First-principles data

HSE06 hybrid DFT run on orthorhombic Nb2O4(TeO3) (P212121, No. 19) finished: theoretical E_gap = 3.86 eV
DFT (PBEsol) run on tetragonal Li2Pd3PtH2 (P4/mmm, No. 123) finished: theoretical E_gap = 0.00 eV